Computed values

Ga3PAs2 (Pmn21), (100) surface, 7.9 Å film by PBEsol => ionization potential 5.09 eV
2H-AlP, (11-20) facet, 11.7-Å-thick slab by r2SCAN => ionization potential 6.04 eV
AlSb, (11-20) film, about 11 Å thick by LAK => ionization potential 5.16 eV
ZnHgCdTe3, thin film exposing the (010) face, ~9 Å thick ({100} of the parent tetragonal lattice) by HSE06@PBE => ionization potential 5.55 eV